Calculated properties

At the DFT-r2SCAN level, the Sc4AgZn2Al (10-10) surface (space group R-3m) (film 5.5 angstroms in thickness) shows a surface energy γ of 1.47 J m⁻².
According to PET-OMat-S (machine-learned potential), the WSb2S (110) surface (space group C2/m) (film 12.5 angstroms in thickness) has a surface energy γ of 0.75 J m⁻².
According to MEAM (force field), the Fe2CoNi4 (110) surface (space group I4/mmm) (film 7.0 angstroms in thickness) has a surface energy γ of 2.06 J m⁻².
According to DFT-PBEsol, the (110) surface of Ir5Rh (space group Amm2) (3.5 Å film) has a surface energy γ of 3.02 J m⁻².
According to DFT-PBEsol, the (100) face of lanthanum titanium trioxide (LaTiO3) (space group C2/m) (film 13.1 angstroms in thickness) has a surface energy γ of 0.54 J m⁻².
At the PET-OMAD-S (machine-learned potential) level, the Y6Rh5Cu (010) surface (space group Cmmm) (film 7.2 angstroms in thickness) shows a surface energy γ of 1.28 J m⁻².
According to TM, the ScZrTaO6 (100) surface (space group P42nm) (film 4.8 angstroms in thickness) (remark: doubtful: it includes the strain energy of another functional's geometry) has a surface energy γ of 1.29 J m⁻².
At the PET-OMAD-S (machine-learned potential) level, the (010) face of zinc monoselenide (ZnSe) (space group Pmmn) (film 18.4 angstroms in thickness) shows a surface energy γ of 0.21 J m⁻². Experimentally, ZnSe (F-43m) has a surface energy of 0.6 J/m² ((110) face, fracture energy, fracture experiments).